Computed values

Task: estimate the r2SCAN result for ordered Cd0.5Zn0.5S in P3m1, #156 ((0001) biaxial strain, ε = +1%).
Answer: E_strained − E_unstrained 1.357 meV/atom and mean in-plane stress (negative in compression) 1.069 GPa

Q: What does r2SCAN give for Al2CaTe4 in P4/nbm, #125 ((001) biaxial strain, ε = +0.5%)?
A: The E_strained − E_unstrained is 0.282 meV/atom and the mean in-plane stress (negative in compression) is 0.279 GPa.

Q: What does HSE06 give for FeB-type MnB ((100) biaxial strain, ε = -2%) (remark: doubtful)?
A: The E_strained − E_unstrained is 9.187 meV/atom and the mean in-plane stress (negative in compression) is -7.873 GPa.

Task: estimate the PET-MAD-S 1.6+D3(BJ) (machine-learned potential) result for cubic SrCl2 ((001) biaxial strain, ε = -3%).
Answer: E_strained − E_unstrained 14.62 meV/atom and mean in-plane stress (negative in compression) -2.905 GPa

Q: What does AM05+U give for O3-CoNaO2 in R-3m, #166 ((0001) biaxial strain, ε = -2%)?
A: The E_strained − E_unstrained is 9.367 meV/atom and the mean in-plane stress (negative in compression) is -7.976 GPa.

Task: estimate the SCAN+rVV10 result for AlBN2 in Cm (+1% biaxial strain in the (010) plane, other dimensions held).
Answer: E_strained − E_unstrained 2.586 meV/atom and mean in-plane stress (negative in compression) 5.352 GPa

Q: What does PBEsol give for Al2Se5 in I4/m (-1% uniaxial strain along [100])?
A: The E_strained − E_unstrained is 0.423 meV/atom and the applied uniaxial stress (σ > 0 for tension) is -0.584 GPa.

Q: What does r2SCAN give for CsSbCl6 in R-3, #148 ((0001) biaxial strain, ε = -2.4%)?
A: The E_strained − E_unstrained is 2.640 meV/atom and the mean in-plane stress (negative in compression) is -0.631 GPa.

Task: estimate the LDA result for hexagonal diamond Si in P6_3/mmc, #194 ((0001) biaxial strain, ε = -0.75%).
Answer: E_strained − E_unstrained 1.628 meV/atom and mean in-plane stress (negative in compression) -1.791 GPa

Q: What does r2SCAN give for chalcostibite CuSbS2 ([001] axis strained by +1%, remaining dimensions unchanged)?
A: The E_strained − E_unstrained is 0.404 meV/atom and the applied uniaxial stress (σ > 0 for tension) is 0.596 GPa.

Task: estimate the PBEsol result for TaMg3N3 in Cmcm, #63 ((100) biaxial strain, ε = -2%).
Answer: E_strained − E_unstrained 4.016 meV/atom and mean in-plane stress (negative in compression) -2.497 GPa

Q: What does LDA give for CuAgB2S2Se2 in C2 (-0.8% biaxial strain in the (010) plane)?
A: The E_strained − E_unstrained is 0.850 meV/atom and the mean in-plane stress (negative in compression) is -1.088 GPa.